Co2ZrSi2 (space group I4/mmm) | r2SCAN | electronic density of states near the Fermi level (within about 0.2 eV): 0.440 states/eV per atom
MgSnSSe (space group R3m, No. 160) | r2SCAN+D3(BJ) | computed lowest direct bandgap: 0.996 eV
MgCuO2 (space group P-6m2, No. 187) | PBEsol | lowest Γ-point phonon frequency excluding acoustic modes (imaginary reported as negative): 213.7 cm-1
ordered In0.5Ga0.25Al0.25N (space group Pc, No. 7), +1.6% biaxial strain in the (001) plane, other dimensions held | GFN1-xTB (tight binding) | energy difference ΔE with respect to the unstrained lattice: 4.739 meV per atom | mean in-plane stress σ_∥ (positive = tensile): 3.109 GPa